First-principles data

Within r2SCAN+rVV10, orthorhombic ordered Cd0.5Zn0.5Te0.5Se0.5 in I212121 is found to have a 1D u_rms(Cd) at 298 K of 0.140 Å, a 1D u_rms(Zn) at 298 K of 0.129 Å, a 1D u_rms(Te) at 298 K of 0.115 Å and a 1D u_rms(Se) at 298 K of 0.115 Å.
Within r²SCAN, tetragonal SrAu2Si2 in I4/mmm is found to have a relative increase in electrical resistivity with temperature at 300 K of 0.36 % per K, a resistivity ρ at T = 77 K of 3.0 micro-ohm cm, a lowest 8 nm nanowire resistivity among the three axes at 300 K of 27 micro-ohm cm, a current-weighted MFP at 300 K of 9.0 nm, a Drude relaxation time at 300 K of 9.1 fs and an electronic contribution to the thermal conductivity at 300 K (Wiedemann–Franz law) of 44 W/(m K).
Within r²SCAN, hafnium tin carbide MAX phase is found to have an average volume per atom of 17 Å³/atom.
Within HSE06 + SOC, electrons in Bi2WO6 in P42/mnm is found to have a Seebeck coefficient at 900 K and a carrier concentration of 1e+18 cm⁻³ of -639 μV/K, a Seebeck coefficient at 900 K and a carrier concentration of 1e+19 cm⁻³ of -442 μV/K, a Seebeck coefficient at 900 K and a carrier concentration of 1e+20 cm⁻³ of -251 μV/K and a Seebeck coefficient at 900 K and a carrier concentration of 1e+21 cm⁻³ of -105 μV/K.
monoclinic Ba4Sn2O in P21/m was studied in r2SCAN + SOC (remark: The undoped crystal's own electrons and holes change the coefficient by 10 μV/K or more up to 10²⁰ per cm³ at 300 K, up to 10²⁰ at 600 K and up to 10²⁰ at 900 K, and the second set's often at heavier doping and lower temperature too. Those values, of which some even have their sign reversed, hang on the overlap, and on giving electrons and holes the same relaxation time. r2SCAN can close a real gap. HSE06 gives these bands no gap), where its intrinsic conductivity normalised by the scattering time τ along the axis of highest σ at 300 K equals 7.5 ×10¹⁸ per Ω m s, its intrinsic conductivity normalised by the scattering time τ along the axis of highest σ at 600 K equals 15 ×10¹⁸ per Ω m s, its intrinsic conductivity normalised by the scattering time τ along the axis of highest σ at 900 K equals 22 ×10¹⁸ per Ω m s, its electrical conductivity divided by relaxation time (undoped, second-best conducting axis, 300 K) equals 5.1 ×10¹⁸ per Ω m s, its electrical conductivity divided by relaxation time (undoped, second-best conducting axis, 600 K) equals 8.1 ×10¹⁸ per Ω m s and its electrical conductivity divided by relaxation time (undoped, second-best conducting axis, 900 K) equals 11 ×10¹⁸ per Ω m s.
Within r²SCAN, orthorhombic Cu2ZnSiSe2S2 in Fmm2 (at 600 K) is found to have an intragranular κ_lat along the a axis (grain size 100 nm) of 1.6 W/(m K), a κL ∥ b (within one 100 nm grain) of 1.7 W/(m K) and a lattice thermal conductivity along the c axis within a single 100 nm grain of 1.4 W/(m K).
Sr2ZrVO6 in P-1 was studied in r2SCAN+U, where its maximum phonon wavenumber equals 820 cm⁻¹, its phonon band center equals 312 cm⁻¹, its TD derived from the average phonon frequency equals 598 K, its widest phononic band gap equals 117 cm⁻¹, its zero-point energy equals 58.0 meV atom⁻¹ and its cv at 298 K equals 0.488 J g⁻¹ K⁻¹.
orthorhombic Ba2LaInS5 in Cmc21 was studied in r2SCAN+rVV10, where its calculated band gap of the nonpolar reference structure equals 0.46 eV.